{"compound": "ordered Sn₀.₅Ge₀.₅", "space_group": "P3m1", "system": "at 3 GPa", "method": "PBEsol", "remark": "without LO-TO splitting", "highest optical phonon frequency at Γ [cm-1]": 246}
{"compound": "Sr2ScBiO6", "space_group": "R-3", "system": "on the lattice of Ba2ScBiO6", "method": "MACE-MPA-0+D3(BJ) (machine-learned potential)", "remark": "without LO-TO splitting", "highest optical phonon frequency at Γ [cm-1]": 633}
{"compound": "MgRuO₄", "space_group": "Pnc2", "system": "-0.8% biaxial strain in the (001) plane", "method": "PBEsol", "remark": "without LO-TO splitting", "highest optical phonon frequency at Γ [cm-1]": 725}
{"compound": "SeO₂", "space_group": "Pmc2₁", "system": "+3% uniaxial strain along [010], other dimensions held", "method": "r2SCAN+D3(BJ)", "remark": "without LO-TO splitting", "highest optical phonon frequency at Γ [cm-1]": 933}
{"compound": "ordered Sn₀.₅Ge₀.₅InN₂", "space_group": "I4̄2m", "method": "HSE06", "remark": "without LO-TO splitting", "highest optical phonon frequency at Γ [cm-1]": 691}
{"compound": "Nb₃Mo₂", "space_group": "I4/mmm", "method": "HSE06", "remark": "without LO-TO splitting", "highest optical phonon frequency at Γ [cm-1]": 251}
{"compound": "SnGe12Si3", "space_group": "P3m1", "method": "PET-OMAD-S (machine-learned potential)", "remark": "without LO-TO splitting", "highest optical phonon frequency at Γ [cm-1]": 383}
{"compound": "RuO2", "space_group": "P42/mnm", "system": "-2.25% biaxial strain in the (001) plane", "method": "PET-OMat-S (machine-learned potential)", "remark": "without LO-TO splitting", "highest optical phonon frequency at Γ [cm-1]": 739, "expt.": "unstrained RuO2 (rutile, P42/mnm): highest zone-centre phonon = 716 cm⁻¹ (single crystal, B2g, highest of Raman-active modes only, Raman scattering)"}
{"compound": "CoAg₇", "space_group": "I4/mmm", "system": "on the lattice of CoPd7", "method": "PBEsol", "remark": "without LO-TO splitting", "highest optical phonon frequency at Γ [cm-1]": 252}
{"compound": "Al2NP", "space_group": "Pmc21", "system": "at 12 GPa", "method": "r2SCAN", "remark": "without LO-TO splitting", "highest optical phonon frequency at Γ [cm-1]": 751}
{"compound": "ordered Mn₃Al₀.₅Ga₀.₅N", "space_group": "Fm3̄m", "method": "r2SCAN", "remark": "without LO-TO splitting", "highest optical phonon frequency at Γ [cm-1]": 630}
{"compound": "Li₅PS", "space_group": "P4/mmm", "method": "r2SCAN", "remark": "without LO-TO splitting", "highest optical phonon frequency at Γ [cm-1]": 489}
{"compound": "Nb₂FePtSn₂", "space_group": "I4̄2d", "system": "-1.5% biaxial strain in the (100) plane", "method": "r2SCAN", "remark": "without LO-TO splitting", "highest optical phonon frequency at Γ [cm-1]": 282}
{"compound": "Ba4Pd4Te3Se", "space_group": "Imm2", "system": "+2% biaxial strain in the (010) plane", "method": "PET-OMat-S (machine-learned potential)", "remark": "without LO-TO splitting", "highest optical phonon frequency at Γ [cm-1]": 131}
{"compound": "InSnSb2", "space_group": "Cmmm", "method": "PBEsol", "remark": "without LO-TO splitting", "highest optical phonon frequency at Γ [cm-1]": 136}
{"compound": "Fe₂Co", "space_group": "Fd3̄m", "system": "on the lattice of Fe2Pd", "method": "r2SCAN", "remark": "without LO-TO splitting", "highest optical phonon frequency at Γ [cm-1]": 434}